| crystal | symmetry | case | method | remark | result |
|---|---|---|---|---|---|
| amorphous SiO2 with 4.1 F per nm² | - | C atom (bonded to 3 H and N; one of 6 alike) of intact adsorbed HfCp(NMe2)3, coverage 0.69 per nm² | PBEsol ΔSCF on r2SCAN+rVV10 geometries | its lab check passed, but had no case like this; one small patch, and a learned potential made the glass; the surface is metastable, as it has a lower form | core-level C 1s binding energy (from the vacuum level of the adsorbate-free surface, calibrated to one measured line) 291.29 eV |
| cubic BAs | F-43m | interstitial Cl, charge +1, no free-carrier scattering, 1e20 defects/cm³ | HSE06 (partly with r2SCAN force constants) + T-matrix and Boltzmann transport | the same calculation in r2SCAN missed its lab check on dopants that give free carriers; from a small supercell, whose images affect the defect strongly; rough, as an atom is too loosely held to be harmonic | lattice thermal conductivity at 200 K 209 W/(m K); lattice thermal conductivity at 400 K 133 W/(m K); lattice thermal conductivity at 600 K 107 W/(m K) |